Computed values

Compound & Symmetry & System & Theory & Remark & Result \\
\hline
Li4HgP2 & Cc & start: r²SCAN, carriers: electrons & G0W0 from r²SCAN, with spin-orbit coupling where it matters, at 300 K & - & m*_DOS (electrons, G0W0) 0.58 mₑ \\
Ag3AuIn2Ga2Te8 & P2 & - & r²SCAN+rVV10 & - & density ρ 6.27 g/cm³; energy relative to competing phases 17 meV atom⁻¹; cohesive energy 3.08 eV/atom \\
strontium vanadium oxide Sr4V3O10 & I4/mmm & - & DFT-r2SCAN & the magnetic order is undecided & largest site-resolved magnetic moment 0.86 μB; abs(P(E_F)) 98 % \\
Mg2GaAl3C4 & P-3m1 & - & DFT-HSE06 & - & low-frequency dielectric constant 22.1 \\